Calculated properties

LAK on r2SCAN geometries predicts that heavily doped InGaZnO₄ (R3m) in which 1.4×10²¹ iodine atoms per cm³ replace 2.78% of the oxygen atoms (Ga and Zn separated into different layers, periodic neutral dopants, 1Ga+3Zn neighbor site, undoped r2SCAN lattice parameters, w/o SOC) (remark: the same calculation in HSE06 missed its lab check) has a rigid-band optical mass m*_opt along c of the undoped crystal at matched electron density of 0.518 m_e and a free-carrier optical mass for light polarized perpendicular to c (rigid-band host, equal electron concentration) of 0.444 m_e.

LAK on r2SCAN geometries gives Si3Ge (P-4m2) with B on 1.04% of the Si sites (3.8×10²⁰ cm⁻³) (ordered alloy, periodic array of neutral dopants, site beside 4 Si, at the undoped r2SCAN lattice, site symmetry -42m, no spin-orbit coupling) (remark: the same calculation in HSE06 missed its lab check; another form is close in energy, and other methods may prefer it) a m_opt,c of the pristine host under rigid-band hole doping to the same carrier concentration of 0.338 m_e and a Drude optical mass transverse to c for the rigid valence bands of the undoped host with the same number of holes of 0.341 m_e.

r²SCAN predicts that GaAlAs2 (P-4m2) with Si on 6.25% of the As sites (1.4×10²¹ cm⁻³) (ordered alloy, periodic array of neutral dopants, at the undoped r2SCAN lattice, no spin-orbit coupling) (remark: the same calculation in HSE06 missed its lab check) has a m_opt,c of the pristine host under rigid-band hole doping to the same carrier concentration of 0.510 m_e and a Drude optical mass transverse to c for the rigid valence bands of the undoped host with the same number of holes of 0.510 m_e.

r²SCAN gives crystalline InGaZnO₄ (R3m) containing 7.7×10²⁰ cm⁻³ of substitutional Ta on 6.25% of the Zn positions (crystalline, separate Ga and Zn layers, periodic dopants (q = 0, site sym. m), undoped r2SCAN cell, w/o SOC) (remark: the same calculation in HSE06 missed its lab check) a rigid-band optical mass m*_opt along c of the undoped crystal at matched electron density of 0.956 m_e and a free-carrier optical mass for light polarized perpendicular to c (rigid-band host, equal electron concentration) of 0.513 m_e.

LAK on r2SCAN+rVV10 geometries predicts that 2H-WSe₂ (space group P63/mmc) with V replacing 4.17% of the W atoms (6.7×10²⁰ cm⁻³) (bulk layered compound, periodic impurities in the neutral charge state, lattice vectors from r2SCAN+rVV10 before doping, SOC off) (remark: the same calculation in HSE06 missed its lab check) has a m_opt,c of the pristine host under rigid-band hole doping to the same carrier concentration of 1.14 m_e and a Drude optical mass transverse to c for the rigid valence bands of the undoped host with the same number of holes of 0.730 m_e.

r²SCAN gives ZnO (P63mc) with Bi on 2.78% of the Zn sites (1.2×10²¹ cm⁻³) (periodic array of neutral dopants, at the undoped r2SCAN lattice, no spin-orbit coupling) (remark: the same calculation in HSE06 missed its lab check) a rigid-band optical mass m*_opt along c of the undoped crystal at matched electron density of 0.457 m_e and a free-carrier optical mass for light polarized perpendicular to c (rigid-band host, equal electron concentration) of 0.477 m_e.

TASK on r2SCAN geometries predicts that InGaZnO4 (R3m) with Ge on 4% of the Zn sites (4.9×10²⁰ cm⁻³) (crystal with Ga and Zn in separate layers, periodic array of neutral dopants, at the undoped r2SCAN lattice, no spin-orbit coupling) (remark: the same calculation in HSE06 missed its lab check) has a rigid-band optical mass m*_opt along c of the undoped crystal at matched electron density of 0.444 m_e and a free-carrier optical mass for light polarized perpendicular to c (rigid-band host, equal electron concentration) of 0.415 m_e.